DFT results

When interstitial F in amorphous In-Ga-Zn oxide (In:Ga:Zn = 5:1:6) (at a site where it rests at charge -1 as a fluoride ion, with F bonded to Zn at 1.95 Å, Zn at 2.10 Å, Zn at 2.32 Å, Fermi level at the conduction band minimum, against ½F2) is calculated with HSE06 (relaxed in HSE06) (remark: a learned potential made the glass; not checked against measurements; one site in one model), the formation energy (charge -1) is -2.95 eV.
When gaseous Mo(acac)3 (acac: acetylacetonato) is calculated with PBE0-D3(BJ), the dipole moment is 0.03 D, the HOMO energy is -4.91 eV, the theoretical HOMO-LUMO gap is 3.21 eV, the zero-point energy is 890.7 kJ/mol, the standard entropy at 298 K is 716 J/(mol K) and the harmonic wavenumber of the strongest infrared band is 1623 cm-1.
When the reaction H2O* + F* → HF* + OH* on Ir(111) precovered with 13.6 F per nm² (1.03 nm² cell) is calculated with r2SCAN+rVV10//rev-vdW-DF2 (remark: the same calculation in rev-vdW-DF2 missed its lab check on clean surfaces' barriers; the barrier may be too low, as DFT didn't follow the whole path), the activation barrier from the separately adsorbed reactants is 0.66 eV.
When a Si dangling bond (backed by three C) with N in place of the Si near the interface of Al2O3 on 4H-SiC(0001) (0.9 Å into the 4H-SiC from interface 1, the Si face, (0001), of 4H-SiC against Al2O3) is calculated with HSE06 (remark: one site in one model; shallow levels aren't counted), the stable charge with the Fermi level at the VBM of 4H-SiC is 1 e and the stable charge with the Fermi level at the CBM of 4H-SiC is -2 e.
We ran HSE06 on Sc on Si's site in diamond cubic Si (space group Fd-3m) (in its lowest form at each charge) and found that its transition level above valence band (0/-1) is 0.36 eV, its pressure coefficient of the transition level's height above the valence band (0/-1) is 16 meV/GPa and its pressure coefficient of the transition level's depth below the conduction band (0/-1) is -34 meV/GPa.
When the reaction Mo(NtBu)2(NMe2)2 → Mo(NtBu)(NMe2)2* + NtBu* (Mo(NtBu)2(NMe2)2 = bis(tert-butylimido)bis(dimethylamido)molybdenum) at a full inhibitor layer of ethanol (bound by EtOH → C2H5O* + ½ H2; 6.7 per nm²), less one molecule per cell, on W (110), bare (1.48 nm² cell, gas at 10 Pa) is calculated with transition-state theory on optB88-vdW//r2SCAN+rVV10 (remark: not checked against measurements; from a constrained structure, not a true saddle; its electronic state is in doubt; the reference layer relaxed to a lower form; with estimated vibrations), the log10 of the rate constant of the reaction from the adsorbed state in s⁻¹ (250 °C) is -48.0.
When the V_Al–He complex in scandium trialuminide (Al3Sc) (space group Pm-3m, cubic) (He next to 8 Al and 4 Sc, including the vacancy's formation, He taken from He gas, removed Al referred to the pure element) is calculated with r2SCAN+rVV10 on rescaled r2SCAN geometries (remark: not checked against measurements), the solution energy (without zero-point energy) is 2.91 eV and the solution energy (with zero-point energy from r2SCAN) is 2.97 eV.
When polar orthorhombic (Pca21) ZrO2 with Ce on 3.12% of the cation sites (stress-free, one quasi-random Zr31CeO64 cell, uniform polarization reversal with oxygen crossing the cation planes, through Pbcm) is calculated with GGA-PBEsol (remark: not checked against measurements), the switching barrier is 134.4 meV per formula unit, the energy of the reversed state relative to the start, with the dopants left in place is -0.1 meV per formula unit and the spontaneous polarization (half the charge switched along c) is 67.2 μC/cm².
When the gas-phase dissociation InH(NEt2) → In(NEt2) + H is calculated with PBE0-D3(BJ)//ωB97X-D3(BJ) (remark: not checked against measurements), the bond dissociation energy at 0 K is 1.02 eV.
We ran HSE06 ΔSCF on r2SCAN+rVV10 geometries on an O atom (bonded to H and C, and to Al of the surface) of intact adsorbed EtOH on bare α-Al2O3(0001) (coverage 0.73 per nm²) (remark: not checked against measurements) and found that its core-level O 1s binding-energy shift (relative to O bonded to H and C in gaseous EtOH) is 1.12 eV.
We ran PBEsol on rescaled r2SCAN geometries on a freestanding 3.1-nm-thick (100)-oriented thin film of cobalt disilicide (CoSi2) (space group Fm-3m, cubic) (23 atomic layers, both faces Si-terminated) (remark: this method missed its lab check on elements' work functions) and found that its work function is 4.79 eV.
When Al on Hf's site in a stack of amorphous HfO2 between W(110) electrodes with 6.2 more O per nm² (3.1 Å from the electrode's outer plane at interface 1, in the amorphous HfO2, at a site bonded to 7 O, 8.8×10¹³ per cm²) is calculated with LAK (remark: one site in one model), the number of Bader electrons that the electrode gains from the defect is -0.38 and the Bader charge of the Al atom is 2.60 e.
When the V_Si–F complex in trimolybdenum silicide (Mo3Si) (space group Pm-3n, cubic) (F next to 5 Mo) is calculated with r²SCAN, the Bader charge of F is -0.78 e and the Bader volume of F is 8.9 Å³.
We ran r2SCAN+rVV10//rev-vdW-DF2 on the reaction NH* + O* → OH* + N* on Ru(10-11) (remark: not checked against measurements) and found that its reaction energy (each species adsorbed separately) is 0.51 eV.
We ran HSE06 on r2SCAN geometries on an O atom (bonded to 2 In and 2 Zn at 2.04 to 2.16 Å) in amorphous In-Zn oxide (In:Zn = 1:3) (defect-free, quenched sample 3) (remark: such values missed their lab check; a learned potential made the glass) and found that its quadrupole coupling C_Q of ¹⁷O is 2.37 MHz.
We ran binary-encounter-Bethe (BEB) theory on Hartree-Fock orbitals with an ωB97M-V threshold on gaseous Sc(NCO)3 (name: tris(isocyanato)scandium) (remark: not checked against measurements; Hartree-Fock's electronic state may differ from DFT's) and found that its peak total electron-impact ionization cross section is 14.7 Å² and its electron energy at the peak of the ionization cross section is 94 eV.